{"compound": "β-Si3N4", "system": "vacancy–Mg defect pair (V_N–Mg_Si), charge -2, spin 1/2, on the N site with 3 Si at a mean 1.73 Å, about Cs symmetry, nucleus: N with 3 Si at 1.72 to 1.77 Å, 3.59 Å from the atom with the most spin, mean of 2 alike", "method": "HSE", "¹⁴N HFC principal value A_ii (lowest in magnitude) [MHz]": 9.14, "¹⁴N A-tensor eigenvalue of intermediate magnitude [MHz]": 9.34, "principal ¹⁴N hyperfine coupling constant of largest magnitude [MHz]": 11.8, "part of the ¹⁴N hyperfine constant a_iso due to core-electron spin polarization [MHz]": -0.45}